Computed values

Compound; Space group; Case; Method; Remark; Specific surface energy [J/m^2]
CaPdPtGe2; P4/nmm; (100) face, 8.6 Å film; SG4; doubtful: it includes the strain energy of another functional's geometry; 1.1
NaInSe2; R-3m; (11-20) face, 9.9 Å film; PBEsol+D3; doubtful: it includes the strain energy of another functional's geometry; 0.6